Simulation summary

According to HSE06-D3(BJ)//r²SCAN+rVV10, the ligand transfer F* + Si(CH3)4 → CH3* + SiF(CH3)3, which hands CH3 to a top Si atom (originally bonded to 3 N and 1 F) on β-Si3N4(0001) surface terminated with 6.0 F and 6.0 NH per nm² (1.50 nm² surface cell) (remark: not checked against measurements) has an adsorption energy before reaction (negative if bound) of -0.43 eV, a reaction energy at infinite separation of both reactants and products of 0.03 eV, a reaction energy with products still adsorbed, relative to the separated reactants of -0.57 eV and a product desorption energy of 0.60 eV.
According to r²SCAN+rVV10, a capacitor at V = 0 (film: wurtzite Zn0.67Mg0.33O (0001), both electrodes: TaN (111) with Ta termination) (8 cation planes thick, ordered alloy with zigzag chains of the rarer cation, rock-salt TaN strained to fit the film, single domain, planes counted from the interface that the polarization points away from) (remark: not checked against measurements; an interface reacted) has an out-of-plane polar cation–anion displacement in cation layer 1 of 0.85 Å, an out-of-plane polar cation–anion displacement in cation layer 2 of 0.60 Å, an out-of-plane polar cation–anion displacement in cation layer 3 of 0.60 Å, an out-of-plane polar cation–anion displacement in cation layer 4 of 0.60 Å, an out-of-plane polar cation–anion displacement in cation layer 5 of 0.60 Å and an out-of-plane polar cation–anion displacement in cation layer 6 of 0.59 Å.
At the PBEsol on r²SCAN+rVV10 geometries level, free-standing ZrO2(111) (cubic P-43m parent phase, thickness of 4 cation layers) (pristine surface, fixed symmetry) (remark: not checked against measurements; keeps its phase only while its symmetry is held) shows a surface energy (mean of both faces) of 1.1 J m-2, an energy with respect to the bulk monoclinic (P21/c) phase of 498.5 meV per cation and an abs(E_vac(top face) − E_vac(bottom face)) of 0.06 eV.
According to r²SCAN, polar o-ZrO2 with 6.25% of the cations replaced by Bi and 1.56% of the O sites left vacant as compensation (0 GPa, Zr30Bi2O63 quasirandom supercell, single configuration) has a mean static dielectric constant at fixed strain of 26.9, a static relative permittivity εr along the long axis a at constant strain of 22.9, a κ along b (static, fixed strain) of 28.3 and an εc at fixed strain (static, polar axis) of 29.4.
According to transition-state theory on ωB97M-V//r²SCAN+rVV10, the reaction O-H* + benzaldehyde → O-(benzaldehyde·H)* on methylated amorphous SiO2 (a model of SiOCH), with 2.8 Si-CH3 and 1.4 OH per nm² (1.45 nm² cell, gas at 10 Pa) (remark: r2SCAN+rVV10 missed its lab check on sticking probabilities; a lower, reacted state exists; one patch of a glass that a learned potential made; the product can fall back, so it assumes a further step that takes 1 s; the slab may have a lower form) has a log10 of the site-normalised net rate (s⁻¹) at 150 °C, parallel reactions not considered of -12.5, a log10 of the site-normalised net rate (s⁻¹) at 250 °C, parallel reactions not considered of -10.4, a log10 of the site-normalised net rate (s⁻¹) at 350 °C, parallel reactions not considered of -10.0 and a log10 of the site-normalised net rate (s⁻¹) at 450 °C, parallel reactions not considered of -10.5.
At the ωB97M-V/C-PCM//B3LYP-D4 with no outer waters level, the aqueous equilibrium [In(H2O)6]³⁺ + C7H5N2⁻ ⇌ [In(C7H6N2)(OH)(H2O)4]²⁺ + H2O (ligand, in any protonation state: benzimidazole) (remark: the same calculation in ωB97M-V/SMD missed its lab check) shows a log K for binding at 25 °C of 30.6.
At the r²SCAN+rVV10 level, a loss peak (mostly the symmetric Si-H stretch of SiH3 bonded to Ge) in the infrared difference spectrum (after less before, reacting groups only, field normal to the surface, 20 cm-1 line width) of the step SiH3* → SiH* + H2(g) (at two bonded surface atoms (Ge-SiH3 and Ge-H)) on otherwise H-terminated Ge(110) (cell area 1.4 nm²) (remark: not checked against measurements; this method's intensities are noisy on Si and Ge, and weak ones by twofold or more; the product may have lower forms) shows an IIR lost per cell (one line of equal height) of 32 km/mol.
According to PBEsol ΔSCF on r²SCAN+rVV10 geometries, a Zr atom (bonded to 4 I, and to 3 Cu of the surface) of intact adsorbed ZrI4 on uncovered (111) face of copper (adsorption density 1.14 nm⁻²) (remark: not checked against measurements; less sure for a transition metal in a compound) has a Zr 3d5/2 binding energy shift relative to Zr bonded to 4 I in gas-phase ZrI4, with the work function of the adsorbate-free surface added of -2.74 eV.